Simulation summary

When ordered InSb₀.₂₅P₀.₇₅ (P-43m) is calculated with PBE+D3, the energy of formation is -0.17 eV/atom.
When Si3GeO8 (Immm) is calculated with PBE+D3 (remark: doubtful: it includes the strain energy of another functional's geometry), the energy of formation is -2.36 eV/atom.
We ran r²SCAN on ordered Sn₀.₂₅Si₀.₇₅ (P3) (remark: doubtful: it includes the strain energy of another functional's geometry) and found that its energy of formation is 0.10 eV/atom.
When ZrPtSi₂ (Pmn2₁) is calculated with MACE-MPA-0 (machine-learned potential), the energy of formation is -0.69 eV/atom.
When Hf2TiCN2 (I4/mmm) is calculated with PET-OMat-S (machine-learned potential), the energy of formation is -1.55 eV/atom.
We ran MACE-MPA-0 (machine-learned potential) on BST 50/50 (Fm-3m) and found that its energy of formation is -3.25 eV/atom.
When In₃GaPAs₂Sb (Pm) is calculated with GGA-PBEsol, the energy of formation is -0.17 eV/atom.
We ran r²SCAN on SnPbSi₃CGe₄ (Cm) and found that its energy of formation is 0.31 eV/atom.
We ran r²SCAN on B3 beryllium monosulfide and found that its energy of formation is -1.23 eV/atom. Experiment gives BeS (F-43m) a formation enthalpy of -230 kJ/mol.
When PdPtGe (Pm) is calculated with PET-OMat-S (machine-learned potential), the energy of formation is -0.47 eV/atom.
We ran SevenNet-0 (machine-learned potential) on ordered Sn₀.₅Si₀.₅O₂ (C2) and found that its energy of formation is -2.03 eV/atom.
We ran WC on In₂GaAlO₆ (P-6m2) (remark: doubtful: it includes the strain energy of another functional's geometry) and found that its energy of formation is -2.07 eV/atom.